Computed values

crystal; system; theory; remark; Arrhenius activation energy referenced to the adsorbed state at 250 °C [eV]; lg(A/s⁻¹) for the forward reaction of the adsorbed reactant, T = 250 °C; decadic logarithm of the rate coefficient in s⁻¹ for reaction out of the adsorbed state at 250 °C; log10 of the reactive sticking coefficient at 250 °C
OH- and NH-terminated β-Si3N4(0001) (6.0 OH/nm², 6.0 NH/nm²); "reaction O-H* + HfCl4 → O-HfCl3* + HCl at a full inhibitor layer of (dimethylamino)trimethylsilane (bound by SiMe3(NMe2) + H* → SiC3H9* + C2H7N; 2.0 per nm²), less one molecule per cell,, cell footprint 1.50 nm², gas pressure set to 10 Pa"; transition-state theory on r²SCAN+rVV10; "not checked against measurements; from a constrained structure, not a true saddle; the slab has a lower form; with estimated vibrations"; 1.53; 13.1; -1.6; -2.3